Calculated properties

DFT-r2SCAN run on Al₅Ni₂MnTi₂ (P4/mbm) finished: largest spin moment within a sphere = 3.44 μB, mean spin splitting in the top 1 eV of filled states = 0.022 eV, mean spin splitting in the bottom 1 eV of empty states = 0.023 eV, largest spin polarisation of a current = 0.0 %, best other order less best altermagnet = 2.4 meV per magnetic atom
r²SCAN+U+rVV10 run on Cs3SrMn2Br9 (P-3m1) finished: largest spin moment within a sphere = 4.53 μB
DFT-r2SCAN run on AlV₂Nb (P4/mmm) finished: largest spin moment within a sphere = 1.94 μB, best other order less best altermagnet = -208 meV per magnetic atom
r²SCAN+rVV10 run on ScCe₂Rb₃Te₆ (C2/m) finished: largest spin moment within a sphere = 1.05 μB
DFT-r2SCAN run on Fe₃Ba₄S₆F₄ (Pnma) finished: largest spin moment within a sphere = 3.55 μB, best other order less best altermagnet = -17 meV per magnetic atom
r²SCAN+rVV10 run on Tl3YPu2S6 (C2/m) finished: largest spin moment within a sphere = 4.72 μB
DFT-r2SCAN run on Fe3GaN (R-3m) finished: largest spin moment within a sphere = 2.22 μB
DFT-r2SCAN run on Ru₄V₃Nb (P4/mmm) finished: largest spin moment within a sphere = 0.60 μB
r²SCAN+U run on Cr₂ZnO₆ (C2/m) finished: largest spin moment within a sphere = 0.81 μB
DFT-r2SCAN run on AlIr₂Co₂Ti₂Mg (P4̄m2) finished: largest spin moment within a sphere = 1.26 μB, best other order less best altermagnet = -1.1 meV per magnetic atom
r²SCAN+rVV10 run on OsAuBr₆ (C2/m) finished: largest spin moment within a sphere = 1.13 μB
DFT-r2SCAN run on Mn₂LaAs₂ (I4/mmm) finished: largest spin moment within a sphere = 3.77 μB
DFT-r2SCAN run on TaCrCuS₄ (Imma) finished: largest spin moment within a sphere = 2.68 μB, best other order less best altermagnet = -33 meV per magnetic atom
DFT-r2SCAN run on Ni₉V₂Ge (P4/mmm) finished: largest spin moment within a sphere = 0.72 μB
DFT-r2SCAN run on Ti3Pd3Pt2 (Pmmm) finished: largest spin moment within a sphere = 0.71 μB
DFT-r2SCAN run on Ti6Nb3Zn (P21/m) finished: largest spin moment within a sphere = 0.86 μB
r²SCAN+U run on NiCu₂GeO₄ (P2/m) finished: largest spin moment within a sphere = 1.67 μB
DFT-r2SCAN run on CrTaB₃ (Cmcm) finished: largest spin moment within a sphere = 1.62 μB
r²SCAN+rVV10 run on CeRbGeS₄ (P2₁/m) finished: largest spin moment within a sphere = 0.99 μB
r²SCAN+rVV10 run on Tl3CeU2Te6 (C2/m) finished: largest spin moment within a sphere = 2.75 μB
r²SCAN+U+rVV10 run on RbMnO₂Cl₃ (Pcca) finished: largest spin moment within a sphere = 3.54 μB, best other order less best altermagnet = -2.1 meV per magnetic atom
r²SCAN+U run on K₂Mn(SeO₄)₂·2H₂O (P1̄) finished: largest spin moment within a sphere = 4.27 μB
r²SCAN+rVV10 run on Tl3Sc2PuTe6 (C2/m) finished: largest spin moment within a sphere = 4.98 μB
DFT-r2SCAN run on Pt₃Co₂V₃ (Pmmm) finished: largest spin moment within a sphere = 1.52 μB
r²SCAN+U run on MgNi2TeO6 (P21/c) finished: largest spin moment within a sphere = 1.69 μB, best other order less best altermagnet = -3.2 meV per magnetic atom
DFT-r2SCAN run on LaZrFe2Ge2C (Cm) finished: largest spin moment within a sphere = 2.43 μB
DFT-r2SCAN run on Ti2Nb5 (I4/mmm) finished: largest spin moment within a sphere = 0.71 μB
r²SCAN+U run on Sr2GdCu2NbO8 (I4/mcm) finished: largest spin moment within a sphere = 6.88 μB, mean spin splitting in the top 1 eV of filled states = 0.005 eV, mean spin splitting in the bottom 1 eV of empty states = 0.00 eV, best other order less best altermagnet = 0.0 meV per magnetic atom
r²SCAN+U run on FeMg₄O₅ (P1̄) finished: largest spin moment within a sphere = 3.45 μB
r²SCAN+U run on PbNiSe₂O₆ (Cmc2₁) finished: largest spin moment within a sphere = 1.71 μB, best other order less best altermagnet = -2.6 meV per magnetic atom
DFT-r2SCAN run on Ni₇Cr₃ (C2/m) finished: largest spin moment within a sphere = 2.54 μB
DFT-r2SCAN run on KLiU2S5 (I4/mcm) finished: largest spin moment within a sphere = 1.86 μB, best other order less best altermagnet = -7.3 meV per magnetic atom